Within sX-LDA, In2AlGaSe4 [P1] (-0.8% isotropic strain within the (001) plane) is found to have a theoretical smallest direct gap of 1.084 eV.
Within PET-OMat-S (machine-learned potential), Ti2Hf3CN4 [P-6m2] is found to have a volume of 11.4 Å³/atom.
Within LDA (VWN), LaSb2O4Cl [P4/mmm] is found to have an electron effective mass of 0.29 m_e.
Within mBEEF, RuRh2Pt [I-4m2] (uniaxially strained by +1% along [001]) is found to have a volume of 13.7 Å³/atom.
Within rVV10, Zr4S2TeSe5 [P1] (remark: doubtful: it relaxed to a cell whose proportions differ from the given one's by over 8%) is found to have a shear modulus (Hill average) of 21.02 GPa, a Young's modulus (Hill average) of 52.06 GPa, a highest zone-centre vibration of the computed cell of 282.1 cm⁻¹, an energy of mixing from Zr2SSe3 and Zr2STe3 in the Cm structure of 5.276 meV/atom and a Poisson's ratio (Hill average) of 0.238.
Mg4N2BrI [R-3m] was studied in WC, where its theoretical smallest direct gap equals 0.424 eV.
YScS2 [P4/mmm] was studied in r2SCAN, where its volume equals 19.6 Å³/atom.
Within r2SCAN, Nb3AlC [Pm-3m] is found to have a formation energy of -0.26 eV/atom.
Within optB88-vdW, Ca2MgTe2S [Immm] (remark: doubtful) is found to have an electron effective mass of 0.46 m_e.
Within r2SCAN, Pt5Ge [C2/m] is found to have a mean distance from the Pt site to its 12 nearest neighbours of 2.818 Å.
Within PET-OMat-S (machine-learned potential), NaLi2PBr6 [R-3] is found to have a shear modulus (Hill average) of 10.85 GPa, a Young's modulus (Hill average) of 26.59 GPa, an elastic constant C11 of 37.82 GPa, an elastic constant C12 of 10.57 GPa, an elastic constant C13 of 5.89 GPa and an elastic constant C33 of 27.39 GPa.
Within PBEsol, Fe2As2O7 [C2/m] is found to have a lowest optical phonon at the zone centre (negative if imaginary) of -74.79 cm⁻¹.